DFT results

| Crystal | Space group | Case | Functional | Remark | Substitution energy [eV] |
|---|---|---|---|---|---|
| intermetallic Sr$_5$Ga$_5$Bi | P-6m2, No. 187 | In substitutional on Bi, site fraction 1/4 | r2SCAN+SOC | doubtful: it includes the strain energy of another functional's geometry | 1.07 |
| Si$_6$C | R3m, No. 160 | Ge substitutional on C (site 1 of 2), site fraction 1/8 | AM05 | doubtful: it includes the strain energy of another functional's geometry | -2.00 |
| RbNaS | P4/nmm | Cd substituting for Na, 1 in 8 | HSE | doubtful: it includes the strain energy of another functional's geometry | 2.25 |
| PdSn4 | C2/m | Pt substituting for Pd, 1 in 6 | BEEF-vdW | doubtful: it includes the strain energy of another functional's geometry | -0.20 |
| intermetallic Pt$_5$Pd$_7$ | Cm, No. 8 | Ag substitutional on Pd (site 4 of 7), site fraction 1/21 | PET-OMat-S (machine-learned potential) | - | 0.20 |
| intermetallic Zr$_3$TaCr$_8$ | Cm, No. 8 | Mo substitutional on Zr (next to 12 Cr, 3 Ta and 1 Zr), site fraction 1/9 | r²SCAN | - | 0.44 |
| α′-CoFe | - | Au substitutional on Fe, site fraction 1/16 | GGA-PBEsol | - | 0.74 |
| Y4C5 | Pbam | Ge substituting for C (site 3 of 3), 1 in 20 | HSE | - | 1.91 |
| intermetallic Ta$_3$NbCo$_8$ | P-4m2, No. 115 | Zr substitutional on Ta (next to 12 Co and 4 Ta), site fraction 1/6 | r²SCAN | - | -0.12 |
| Cd$_6$S$_5$Se | P-4m2, No. 115 | Zn substitutional on Cd (site 1 of 3), site fraction 1/12 | DFT-LDA | doubtful: it includes the strain energy of another functional's geometry | -0.36 |
| gadolinium nickelate (GdNiO$_3$) | Pnma, No. 62 | N substitutional on O (4-fold site), site fraction 1/24 | r²SCAN | - | 4.36 |
| In$_2$Ga$_6$AsSb$_7$ | P1, No. 1 | Mg substitutional on In (site 2 of 2), site fraction 1/6 | r2SCAN+D3(BJ)-ATM+SOC | doubtful: it includes the strain energy of another functional's geometry | -0.07 |
| intermetallic Y$_3$RhIn$_2$Al$_3$ | P31m, No. 157 | Fe substitutional on Al, site fraction 1/9 | GGA-PBEsol | - | 1.79 |
| chromium silver selenide CrAg$_3$Se$_4$ | P-43m, No. 215 | Hg substitutional on Ag, site fraction 1/12 | MACE-MPA-0 (machine-learned potential) | - | -0.06 |
| Cd$_2$HgSeTe$_2$ | P3m1, No. 156 | Sb substitutional on Se (site 1 of 2), site fraction 1/6 | PET-OMAD-S (machine-learned potential) | - | 1.67 |
| PdAgF6 | P-1 | Cl substituting for F (site 1 of 6), 1 in 36 | r²SCAN | - | 1.22 |
| Zn$_7$S$_4$Se$_3$ | R3, No. 146 | Br substitutional on Se, site fraction 1/6 | GGA-PBEsol | - | 1.58 |
| Cd$_3$HgSe$_2$Te$_2$ | Cmm2, No. 35 | As substitutional on Te, site fraction 1/8 | GGA-PBEsol | doubtful | 1.21 |
| LaY2In3Te6 | C2/m | Bi substituting for Te (site 2 of 2), 1 in 18 | PET-OMat-S (machine-learned potential) | - | 1.64 |
| calcium gallium nitride Ca$_3$GaN | Pm-3m, No. 221 | O substitutional on N, site fraction 1/7 | r²SCAN | - | -4.21 |
| titanium platinum palladium silicide TiPt$_4$Pd$_3$Si$_8$ | Pm, No. 6 | Ga substitutional on Pt (site 3 of 4), site fraction 1/8 | r²SCAN | - | 2.35 |
| Zn$_5$STe$_4$ | Cm, No. 8 | P substitutional on Te (site 2 of 2), site fraction 1/12 | r2SCAN+rVV10 | doubtful | 1.11 |
| hafnium vanadium aluminum carbide HfV$_3$Al$_2$C$_2$ | P3m1, No. 156 | Ti substitutional on vanadium (site 3 of 3), site fraction 1/12 | GGA-PBEsol | - | -0.40 |
| magnesium zirconium nitride MgZr$_3$N | Pmmm, No. 47 | As substitutional on N, site fraction 1/6 | SevenNet-l3i5 (machine-learned potential) | - | 3.36 |
| Zr2Pd9Zn | P4/mmm | Ti substituting for Zr, 1 in 4 | GGA-PBEsol | - | 0.76 |
| InGa$_5$Se$_2$S$_4$ | Cm, No. 8 | Cl substitutional on Se (site 2 of 2), site fraction 1/6 | PET-MAD-S 1.6+D3(BJ) (machine-learned potential) | - | 0.30 |
| monoclinic InSeO3F | No. 11 | P at the O position (2-fold site), 1 in every 12 substituted | GGA-PBEsol | - | 4.69 |
| lanthanum iridium oxide LaIrO$_4$ | P2$_1$/c, No. 14 | Co substitutional on Ir, site fraction 1/4 | HSE | doubtful: it includes the strain energy of another functional's geometry | -2.22 |
| strontium tetraborate (SrB$_4$O$_7$) | Pmn2$_1$, No. 31 | N substitutional on O (site 3 of 4), site fraction 1/28 | GGA-PBEsol | doubtful: the cell isn't fully relaxed | 5.17 |
| Mg2WPd9 | P4/mmm | Al substituting for Mg, 1 in 8 | r²SCAN | - | -0.63 |
| delta-Sb$_2$Te | - | Br substitutional on Te (3-fold site), site fraction 1/12 | PET-MAD-S 1.6 (machine-learned potential) | doubtful: it includes the strain energy of another functional's geometry | -0.09 |
| α-trisilicon tetranitride | P31c, No. 159 | Se substitutional on Si (site 1 of 2), site fraction 1/12 | SCAN | doubtful: it includes the strain energy of another functional's geometry | 8.28 |